Simulation summary

Sc₂Co (I4/mcm) was studied in r2SCAN meta-GGA, where its highest magnetic moment on any atom equals 0.87 μB, its μ_0M_s equals 0.00 T and its spin polarization ratio at the Fermi energy (absolute value) equals 0.00 %. Within strained cells' levels (r2SCAN, without spin-orbit coupling), La3Au3Bi3As (R3c) (temperature: 900, bands: hse06, carriers: holes, doping: 19) is found to have a valence-band deformation potential of 1.0 eV. Within r2SCAN meta-GGA, a (112) slab of HfCuSi (Pnma) is found to have an electron work function of 4.3 eV. Within perturbation theory (r2SCAN), CuZn₂Au₃Si₂Te₈ (P4̄) (temperature: 600, bands: hse06, carriers: holes, doping: 19) is found to have an AMSET input high-frequency relative permittivity of 13.6.